Computed values

Task: estimate the GGA-PBEsol result for monoclinic Ag2ZnSiSe2S2 (C2, no. 5).
Answer: volume 21.7 Å³ per atom

Task: estimate the MS-PBEl result for trigonal SrZrP2O8 (P-3m1, no. 164).
Answer: electron effective mass 0.87 electron masses

Task: estimate the WC result for monoclinic Zr4CN3 (P2/m, no. 10).
Answer: density of states within about 0.2 eV of the Fermi level 0.290 states/eV per atom

Task: estimate the HSE result for Al2S2Te (I41md).
Answer: formation energy -1.02 eV per atom

Task: estimate the HSE result for monoclinic In2Ga2AsSbP2 (Pm, no. 6).
Answer: formation energy -0.34 eV per atom

Task: estimate the rSCAN result for BaAu2Ga2 (I4/mmm) (+2.25% uniaxial strain along [001]).
Answer: density of states within about 0.2 eV of the Fermi level 0.530 states/eV per atom

Task: estimate the GGA-PBEsol result for tetragonal MgZrAg (P4/nmm, no. 129).
Answer: formation energy -0.16 eV per atom

Task: estimate the HSE result for LaHfPd2 (P4/mmm) (remark: doubtful).
Answer: mean Fermi velocity 5.214 10⁵ m/s

Task: estimate the GGA-PBEsol result for hexagonal ScTiB4 (P6/mmm, no. 191) (1 + 1 superlattice).
Answer: elastic constant C33 424.4 GPa, elastic constant C44 235.5 GPa, Drude plasma energy (mean over directions) 5.284 eV, Drude plasma energy (in the basal plane) 5.392 eV, Drude plasma energy (along c) 5.060 eV and resistivity times mean free path, ρλ (mean over directions) 11.11 10⁻¹⁶ Ω m²

Task: estimate the r²SCAN+rVV10 result for monoclinic Al4Si4TeS3 (Pm, no. 6).
Answer: mean distance from Te to its 3 nearest neighbours 2.622 Å and mean distance from S to its 3 nearest neighbours 2.352 Å

Task: estimate the HSE result for tetragonal TiRhIr2Al8 (P4/mmm, no. 123).
Answer: density of states within about 0.4 eV of the Fermi level 0.322 states/eV per atom

Task: estimate the DFT-LDA result for monoclinic La2Pb2S3OCl2 (Pm, no. 6) (remark: doubtful: it includes the strain energy of another functional's geometry).
Answer: energy of mixing from LaPbO2Cl and LaPbS2Cl in the P21/m structure 23.12 meV/atom

Q: What does BEEF-vdW give for tetragonal B5N2P2As (I-4m2, no. 119)?
A: The electron effective mass is 0.31 electron masses.

Task: estimate the TM result for orthorhombic GaAl2Bi3 (Imm2, no. 44).
Answer: formation energy 0.19 eV per atom

Task: estimate the PBEsol+U result for trigonal CaMoAsO6 (P312, no. 149).
Answer: volume 12.4 Å³ per atom

Task: estimate the r²SCAN+D3(BJ)-ATM result for monoclinic Mg3ZnSi4O12 (C2, no. 5) (remark: doubtful: it includes the strain energy of another functional's geometry).
Answer: energy of mixing from ZnSiO3 and MgSiO3 in the Ibam structure -2.118 meV/atom